We ran PBE on merenskyite (PdTe2) and found that its near-Fermi-level density of states (DOS, window half-width ≈ 0.4 eV) is 0.434 states/eV per atom.

When an ordered In0.5Al0.5P(010) slab (Pmc21, #26) (13.8 Å thick layer) is calculated with r2SCAN, the ionization energy is 5.54 eV.

When ordered Hf0.5Zr0.5Si (Pmc21, #26) is calculated with PBE, the near-Fermi-level density of states (DOS, window half-width ≈ 0.2 eV) is 0.242 states/eV per atom.

When a beta-Si3N4(0001) slab (P63/m, #176) (7.3 Å thick layer) is calculated with LDA, the ionization energy is 5.94 eV.

When the (001) surface of Ni2GeSi (P21/m) (17.0 Å film) is calculated with SevenNet-0 (machine-learned potential), the γ_surf is 1.00 J m-2.

We ran PBEsol on germanium incorporated on the phosphorus sublattice (GeP) (next to 1 Ga and 3 In) in ordered In0.5Ga0.5P (R3m, #160) (Ge doping level: 25%) (remark: doubtful) and found that its total magnetic moment per cell is 0.274 Bohr magnetons and its largest local magnetic moment (spin contribution) is 0.076 Bohr magnetons.

When a Sn2GeSeTe2(11-20) slab (P3m1, #156) (8.5 Å thick layer) is calculated with PBEsol, the conduction band minimum below the vacuum level is 4.09 eV.

We ran SevenNet-0+D3(BJ) (machine-learned potential) on Mg2CdZnS4 (P3m1) and found that its lowest optical phonon frequency at Γ (imaginary shown as negative) is 39.06 cm^-1.

We ran PBEsol on a neutral vacancy on the barium sublattice (VBa) in Ba2ZrTiO6 (Fm-3m, #225) (40-atom supercell) (remark: doubtful: the moment doesn't fit the electron count, so bands are partly filled on this k-mesh) and found that its total magnetic moment per cell is 0.663 Bohr magnetons and its largest local magnetic moment (spin contribution) is 0.029 Bohr magnetons.

We ran PBEsol+D3(BJ) on the (100) surface of SnGeO4 (Pmn21) (7.7 Å film) and found that its ionization energy is 6.49 eV.

When TiPtSe2Te2 (Pm, #6) is calculated with r²SCAN+D3(BJ), the enthalpy of formation is -0.69 eV atom⁻¹.

When Cu3TaSe3S (R3m, #160) is calculated with rev-vdW-DF2, the me* is 1.10 m_e.

We ran PET-MAD-S 1.6 (machine-learned potential) on a Sc3Pb(100) slab (I4/mmm, #139) (4.3 Å thick layer) and found that its γ_surf is 1.16 J m-2.

We ran PBEsol on a Bi2NbVO8(100) slab (I-4m2, #119) (7.4 Å thick layer) and found that its ionization energy is 7.22 eV.

We ran HSE06@PBE on a neutral Y-on-In antisite in YInGa2O6 (R3) (40-atom cell) and found that its calculated widest DOS gap near the Fermi level EF is 4.005 eV and its calculated electronic gap between occupied and empty levels is 4.005 eV.

We ran PET-OMAD-S+D3(BJ) (machine-learned potential) on an isolated sheet of delta-GaSe (1 layer thick) and found that its cleavage energy Ecl is 0.48 J m-2.

We ran PBE on gallium incorporated on the silicon sublattice (GaSi) in Hf2SnSiO8 (I-4m2, #119) (1 out of 4) and found that its calculated widest DOS gap near the Fermi level EF is 3.219 eV and its calculated electronic gap between occupied and empty levels is 0.000 eV.

When an isolated sheet of H2P2ZrO6 (P-3m1, #164) (1 layer thick) is calculated with PET-MAD-S 1.6+D3(BJ) (machine-learned potential), the cleavage energy Ecl is 0.32 J m-2.

We ran LDA on fcc K and found that its near-Fermi-level density of states (DOS, window half-width ≈ 0.4 eV) is 0.795 states/eV per atom.

We ran PBEsol on P substituting for Ge in Si4C3Ge (Amm2) (1 in 4) and found that its substitution energy E_sub is -1.52 eV.

When an isolated sheet of MnBi2Se2Te2 (R-3m, #166) (N = 2 layers) is calculated with PBE+D3(BJ), the ionization energy is 5.02 eV.

We ran r2SCAN on a CrB4(110) slab (Immm, #71) (9.7 Å thick layer) and found that its work function is 5.31 eV.

We ran PBE on Co3Pd (Imm2) and found that its near-Fermi-level density of states (DOS, window half-width ≈ 0.2 eV) is 0.908 states/eV per atom, its average band velocity magnitude at EF is 3.348 10⁵ m/s, its spin polarisation in the vicinity of the Fermi level is -69.83 % and its largest local magnetic moment (spin contribution) is 1.759 Bohr magnetons.

When an ordered Sc0.8Al0.2N(100) slab (C2/m, #12) (9.0 Å thick layer) is calculated with PBEsol, the work function is 3.41 eV.

We ran r2SCAN on antimony incorporated on the tin sublattice (SbSn) in ordered Sn0.375Si0.125Ge0.5 (P-43m, #215) (1 out of 12) and found that its unit-cell edge length a is 5.997 Å, its mean dopant-site bond length (CN = 4) is 2.681 Å and its ΔV/V (per-atom volumes) is 0.923 %.

When a neutral Se-on-Sb antisite in AsSbSe3 (Pnma) (40-atom cell, from the pure elements) is calculated with LDA (remark: doubtful: it includes the strain energy of another functional's geometry), the defect formation enthalpy ΔHf is 1.34 eV.

When an AgBiO2(010) slab (C2/m, #12) (7.1 Å thick layer) is calculated with PBEsol, the γ_surf is 0.29 J m-2.

When TiCrV2O8 (C2/m) is calculated with PBE, the mass density is 3.757 g/cm^3, the mean NN distance is 1.772 Å, the unit-cell edge length a is 8.404 Å, the unit cell dimension b is 5.642 Å, the lattice parameter c is 6.146 Å and the interaxial angle β in the conventional cell is 90.34 degrees.

We ran PBEsol on ordered InSb0.5As0.5 (P-4m2, #115) and found that its alloy formation enthalpy from the F-43m parent compounds InAs and InSb is 21.21 meV atom⁻¹.

We ran PBE on a Hf2TiCN2(10-10) slab (P-3m1, #164) (11.0 Å thick layer) and found that its near-Fermi-level density of states (DOS, window half-width ≈ 0.2 eV) is 0.368 states/eV per atom.

When LaCuOSe (P4/nmm, #129) is calculated with SevenNet-0 (machine-learned potential), the enthalpy of formation is -2.05 eV atom⁻¹.

We ran LDA on AlCu (C2/m) and found that its near-Fermi-level density of states (DOS, window half-width ≈ 0.2 eV) is 0.304 states/eV per atom and its average band velocity magnitude at EF is 9.814 10⁵ m/s.